{"formula": "Li6Be3Si2Ge", "sg": "Imm2, no. 44", "xc": "HSEsol", "remark": "doubtful: it includes the strain energy of another functional's geometry", "energy of mixing from Li2BeSi and Li2BeGe in the F-43m structure [meV/atom]": 0.020}